Simulation summary

HSE06+D3 gives AlPS$_{4}$ (space group I222) a computed direct gap E$_{g}$,dir of 4.139 eV.